Computed values

Compound, Space group, Theory, Result
CeThN3H, P3m1, r2SCAN, electron DOS effective mass 25 m_0; 300 K effective density of conduction-band states NC 3.2e+21 per cm³; splitting between the lowest and second-lowest conduction bands 0.11 eV; mh* 1.6 m_0; hole density-of-states effective mass 3.4 m_0; Nv at room temperature 1.6e+20 per cm³
NbRhCuGa, F-43m, r2SCAN, electron DOS effective mass 2.2 m_0; 300 K effective density of conduction-band states NC 8.4e+19 per cm³; splitting between the lowest and second-lowest conduction bands 0.28 eV; mh* 1.2 m_0; hole density-of-states effective mass 8.3 m_0; Nv at room temperature 6e+20 per cm³
Pb2Cu10O4(SeO3)4Cl7, Cm, r2SCAN+rVV10, electron DOS effective mass 2.8 m_0; 300 K effective density of conduction-band states NC 1.2e+20 per cm³; energy offset of the next same-spin conduction band 0.09 eV; energy of the opposite-spin conduction band minimum above the CBM 0.13 eV; mh* 4.0 m_0; hole density-of-states effective mass 3.9 m_0
K2La2PaSe6, C2/m, r2SCAN+rVV10, electron DOS effective mass 5.1 m_0; 300 K effective density of conduction-band states NC 2.9e+20 per cm³; energy offset of the next same-spin conduction band 0.00 eV; energy of the opposite-spin conduction band minimum above the CBM 0.11 eV; hole density-of-states effective mass 13 m_0; Nv at room temperature 1.2e+21 per cm³
Fe2P2O7, C2/m, r2SCAN+U, electron DOS effective mass 1.3 m_0; 300 K effective density of conduction-band states NC 3.6e+19 per cm³; energy offset of the next same-spin conduction band 0.26 eV; hole density-of-states effective mass 25 m_0; Nv at room temperature 3.1e+21 per cm³; separation of the two highest valence bands in the VBM spin channel 0.31 eV
Tl3SeBr, C2/m, r2SCAN+rVV10, electron DOS effective mass 1.5 m_0; 300 K effective density of conduction-band states NC 4.4e+19 per cm³; splitting between the lowest and second-lowest conduction bands 0.43 eV; mh* 0.38 m_0; hole density-of-states effective mass 0.59 m_0; Nv at room temperature 1.1e+19 per cm³
Ba2LaNbO6, Fm-3m, r2SCAN, electron DOS effective mass 4.1 m_0; 300 K effective density of conduction-band states NC 2.1e+20 per cm³; splitting between the lowest and second-lowest conduction bands 0.00 eV; mh* 2.3 m_0; hole density-of-states effective mass 12 m_0; Nv at room temperature 1.1e+21 per cm³
Tl2PdF8, C2/m, r2SCAN, electron DOS effective mass 0.51 m_0; 300 K effective density of conduction-band states NC 9.1e+18 per cm³; energy offset of the next same-spin conduction band 1.33 eV; mh* 5.9 m_0; hole density-of-states effective mass 8.7 m_0; Nv at room temperature 6.5e+20 per cm³
CsMn2P6O18, P-1, r2SCAN+U, electron DOS effective mass 10 m_0; 300 K effective density of conduction-band states NC 7.9e+20 per cm³; energy offset of the next same-spin conduction band 2.24 eV; hole density-of-states effective mass 18 m_0; Nv at room temperature 1.9e+21 per cm³; separation of the two highest valence bands in the VBM spin channel 0.32 eV
RbBrO3, R3m, r2SCAN, electron DOS effective mass 1.5 m_0; 300 K effective density of conduction-band states NC 4.5e+19 per cm³; splitting between the lowest and second-lowest conduction bands 0.00 eV; mh* 2.6 m_0; hole density-of-states effective mass 2.9 m_0; Nv at room temperature 1.2e+20 per cm³
Tl2Ag2MnO6, C2/m, r2SCAN, electron DOS effective mass 0.49 m_0; 300 K effective density of conduction-band states NC 8.5e+18 per cm³; energy offset of the next same-spin conduction band 0.90 eV; mh* 2.0 m_0; hole density-of-states effective mass 3.1 m_0; Nv at room temperature 1.3e+20 per cm³
C6H7IN2S, P-1, r2SCAN+rVV10, electron DOS effective mass 2.9 m_0; 300 K effective density of conduction-band states NC 1.2e+20 per cm³; splitting between the lowest and second-lowest conduction bands 0.15 eV; mh* 1.5 m_0; hole density-of-states effective mass 5.2 m_0; Nv at room temperature 3e+20 per cm³
FeV2O6, C2/m, r2SCAN+U, electron DOS effective mass 13 m_0; 300 K effective density of conduction-band states NC 1.2e+21 per cm³; energy offset of the next same-spin conduction band 0.00 eV; mh* 28 m_0; hole density-of-states effective mass 20 m_0; Nv at room temperature 2.2e+21 per cm³
Cs2PaAt6, Fm-3m, r2SCAN+rVV10, electron DOS effective mass 8.4 m_0; 300 K effective density of conduction-band states NC 6.1e+20 per cm³; energy offset of the next same-spin conduction band 0.00 eV; hole density-of-states effective mass 19 m_0; Nv at room temperature 2.1e+21 per cm³; separation of the two highest valence bands in the VBM spin channel 1.03 eV
Sr3Sc2O5Cl2, I4/mmm, r2SCAN, electron DOS effective mass 1.5 m_0; 300 K effective density of conduction-band states NC 4.6e+19 per cm³; splitting between the lowest and second-lowest conduction bands 0.11 eV; mh* 1.8 m_0; hole density-of-states effective mass 3.5 m_0; Nv at room temperature 1.7e+20 per cm³
KLi2CuI4, I-42m, r2SCAN+rVV10, electron DOS effective mass 0.32 m_0; 300 K effective density of conduction-band states NC 4.5e+18 per cm³; splitting between the lowest and second-lowest conduction bands 0.82 eV; mh* 21 m_0; hole density-of-states effective mass 15 m_0; Nv at room temperature 1.5e+21 per cm³
Li2ZnSnSe4, Pc, r2SCAN, electron DOS effective mass 0.34 m_0; 300 K effective density of conduction-band states NC 5e+18 per cm³; splitting between the lowest and second-lowest conduction bands 0.29 eV; mh* 1.1 m_0; hole density-of-states effective mass 1.3 m_0; Nv at room temperature 3.8e+19 per cm³
HfSi2O6, C2/c, r2SCAN, electron DOS effective mass 12 m_0; 300 K effective density of conduction-band states NC 9.8e+20 per cm³; splitting between the lowest and second-lowest conduction bands 0.00 eV; mh* 3.6 m_0; hole density-of-states effective mass 6.9 m_0; Nv at room temperature 4.6e+20 per cm³
KV(HPO3)2, Cmc21, r2SCAN+U, electron DOS effective mass 7.1 m_0; 300 K effective density of conduction-band states NC 4.7e+20 per cm³; energy offset of the next same-spin conduction band 0.00 eV; energy of the opposite-spin conduction band minimum above the CBM 1.27 eV; mh* 3.4 m_0; hole density-of-states effective mass 3.3 m_0
AgBeAsO4, I-4, r2SCAN, electron DOS effective mass 0.41 m_0; 300 K effective density of conduction-band states NC 6.5e+18 per cm³; splitting between the lowest and second-lowest conduction bands 4.42 eV; mh* 3.3 m_0; hole density-of-states effective mass 13 m_0; Nv at room temperature 1.2e+21 per cm³
Gd(BF4)3, P63/m, r2SCAN, electron DOS effective mass 42 m_0; 300 K effective density of conduction-band states NC 6.9e+21 per cm³; energy offset of the next same-spin conduction band 0.00 eV; energy of the opposite-spin conduction band minimum above the CBM 3.01 eV; hole density-of-states effective mass 41 m_0; Nv at room temperature 6.5e+21 per cm³
C8H6CuN8, C2/c, r2SCAN+rVV10, electron DOS effective mass 15 m_0; 300 K effective density of conduction-band states NC 1.5e+21 per cm³; energy offset of the next same-spin conduction band 0.00 eV; energy of the opposite-spin conduction band minimum above the CBM 1.95 eV; mh* 8.3 m_0; hole density-of-states effective mass 6.3 m_0
MgZn2S3, Imm2, r2SCAN, electron DOS effective mass 0.23 m_0; 300 K effective density of conduction-band states NC 2.7e+18 per cm³; splitting between the lowest and second-lowest conduction bands 1.61 eV; mh* 1.0 m_0; hole density-of-states effective mass 2.3 m_0; Nv at room temperature 8.6e+19 per cm³
C6H4CsNO3, P21/c, r2SCAN+rVV10, electron DOS effective mass 5.3 m_0; 300 K effective density of conduction-band states NC 3e+20 per cm³; splitting between the lowest and second-lowest conduction bands 0.00 eV; mh* 15 m_0; hole density-of-states effective mass 16 m_0; Nv at room temperature 1.6e+21 per cm³
C12H8Cl2N2, P21/c, r2SCAN+rVV10, electron DOS effective mass 11 m_0; 300 K effective density of conduction-band states NC 9.5e+20 per cm³; splitting between the lowest and second-lowest conduction bands 0.00 eV; mh* 18 m_0; hole density-of-states effective mass 16 m_0; Nv at room temperature 1.7e+21 per cm³
CsRb3P2O7, C2/m, r2SCAN, electron DOS effective mass 0.45 m_0; 300 K effective density of conduction-band states NC 7.5e+18 per cm³; splitting between the lowest and second-lowest conduction bands 1.29 eV; mh* 6.6 m_0; hole density-of-states effective mass 6.9 m_0; Nv at room temperature 4.6e+20 per cm³
Ag2CoCl4, I-42m, r2SCAN+U+rVV10, electron DOS effective mass 16 m_0; 300 K effective density of conduction-band states NC 1.6e+21 per cm³; energy offset of the next same-spin conduction band 0.00 eV; energy of the opposite-spin conduction band minimum above the CBM 0.04 eV; mh* 2.0 m_0; hole density-of-states effective mass 3.3 m_0
CsRb2Ca2Cl7, I4/mmm, r2SCAN+rVV10, electron DOS effective mass 0.48 m_0; 300 K effective density of conduction-band states NC 8.2e+18 per cm³; splitting between the lowest and second-lowest conduction bands 0.18 eV; mh* 5.1 m_0; hole density-of-states effective mass 5.8 m_0; Nv at room temperature 3.5e+20 per cm³
C5H6N6, P2/c, r2SCAN+rVV10, electron DOS effective mass 4.8 m_0; 300 K effective density of conduction-band states NC 2.7e+20 per cm³; splitting between the lowest and second-lowest conduction bands 0.00 eV; mh* 10 m_0; hole density-of-states effective mass 8.4 m_0; Nv at room temperature 6.1e+20 per cm³
Tl2Te3, Cc, r2SCAN+rVV10, electron DOS effective mass 0.98 m_0; 300 K effective density of conduction-band states NC 2.4e+19 per cm³; splitting between the lowest and second-lowest conduction bands 0.47 eV; mh* 0.41 m_0; hole density-of-states effective mass 0.72 m_0; Nv at room temperature 1.5e+19 per cm³
C3H10BaNO9P3, P-1, r2SCAN+rVV10, electron DOS effective mass 2.1 m_0; 300 K effective density of conduction-band states NC 7.6e+19 per cm³; splitting between the lowest and second-lowest conduction bands 0.23 eV; mh* 22 m_0; hole density-of-states effective mass 14 m_0; Nv at room temperature 1.3e+21 per cm³
langasite-type Sr3Al3TaSi2O14, -, r2SCAN, electron DOS effective mass 4.0 m_0; 300 K effective density of conduction-band states NC 2e+20 per cm³; splitting between the lowest and second-lowest conduction bands 0.01 eV; mh* 4.0 m_0; hole density-of-states effective mass 11 m_0; Nv at room temperature 9.2e+20 per cm³